First-principles data

formula; space group; functional; result
As5 In6 Sb1; No. 115; PBEsol; "isotropic shear modulus μ (Hill approximation) 24.78 GPa; VRH Young's modulus 64.33 GPa; C11 90.83 GPa; C12 26.73 GPa; C13 42.11 GPa; C33 74.36 GPa"
As4Se3SBr4; Cm; PET-OMat-S+D3(BJ) (machine-learned potential); "isotropic shear modulus μ (Hill approximation) 8.78 GPa; VRH Young's modulus 23.28 GPa; ω_max(Γ) of the simulation cell 303.7 1/cm; mixing energy relative to AsSeBr and AsSBr in the P21/m structure 1.446 meV/atom; Poisson's ratio (Voigt–Reuss–Hill average) 0.325"
As2 Ba1 Ca1; No. 187; PET-OMat-S+D3(BJ) (machine-learned potential); "isotropic shear modulus μ (Hill approximation) 18.93 GPa; VRH Young's modulus 48.99 GPa; C11 59.40 GPa; C12 36.31 GPa; C13 22.44 GPa; C33 75.55 GPa"
B2 Ba1 C1 Pt2; No. 139; PET-OMat-S (machine-learned potential); "isotropic shear modulus μ (Hill approximation) 51.34 GPa; VRH Young's modulus 139.0 GPa; C11 188.8 GPa; C12 162.4 GPa; C13 110.7 GPa; C33 288.7 GPa"
MgZn2Se3; Pmn21; PET-MAD-S 1.6 (machine-learned potential); "isotropic shear modulus μ (Hill approximation) 24.80 GPa; VRH Young's modulus 64.79 GPa; Poisson's ratio (Voigt–Reuss–Hill average) 0.306; longitudinal sound speed in the polycrystalline material 4.421 km s⁻¹; S-wave velocity of the polycrystalline material 2.336 km s⁻¹; θ_D from the mean sound velocity 270.0 K"
N1 Zr4; No. 221; PET-OMat-S (machine-learned potential); "isotropic shear modulus μ (Hill approximation) 57.16 GPa; VRH Young's modulus 149.4 GPa; C11 189.9 GPa; C12 98.21 GPa; C44 66.26 GPa; Poisson's ratio (Voigt–Reuss–Hill average) 0.307"
P2 Sb4 Sn3 Zn3; No. 8; MACE-MPA-0 (machine-learned potential); "isotropic shear modulus μ (Hill approximation) 15.58 GPa; VRH Young's modulus 41.96 GPa; ω_max(Γ) of the simulation cell 323.7 1/cm; mixing energy relative to ZnSnP2 and ZnSnSb2 in the R3m structure 17.36 meV/atom; Poisson's ratio (Voigt–Reuss–Hill average) 0.347; longitudinal sound speed in the polycrystalline material 3.538 km s⁻¹"
Ag1 Ga1 Ti1; No. 38; PET-OMat-S (machine-learned potential); "isotropic shear modulus μ (Hill approximation) 51.46 GPa; VRH Young's modulus 133.0 GPa; ω_max(Γ) of the simulation cell 217.9 1/cm; Poisson's ratio (Voigt–Reuss–Hill average) 0.292; longitudinal sound speed in the polycrystalline material 4.846 km s⁻¹; S-wave velocity of the polycrystalline material 2.627 km s⁻¹"
N3 Ta1 Ti2; No. 139; PET-OMAD-S (machine-learned potential); "isotropic shear modulus μ (Hill approximation) 140.9 GPa; VRH Young's modulus 361.6 GPa; C11 455.6 GPa; C12 263.0 GPa; C13 118.2 GPa; C33 585.2 GPa"
Cd2 Cu1; No. 123; MACE-MPA-0 (machine-learned potential); "isotropic shear modulus μ (Hill approximation) 9.60 GPa; VRH Young's modulus 27.31 GPa; C11 74.53 GPa; C12 53.92 GPa; C13 53.35 GPa; C33 64.01 GPa"
BaCuP; P-6m2; PBEsol; "isotropic shear modulus μ (Hill approximation) 40.73 GPa; VRH Young's modulus 101.5 GPa; C11 131.3 GPa; C12 40.18 GPa; C13 36.20 GPa; C33 113.3 GPa"
Al4 B1 In1 P6; No. 156; SevenNet-0 (machine-learned potential); "isotropic shear modulus μ (Hill approximation) 23.88 GPa; VRH Young's modulus 65.14 GPa; C11 113.4 GPa; C12 59.25 GPa; C13 53.92 GPa; C33 163.9 GPa"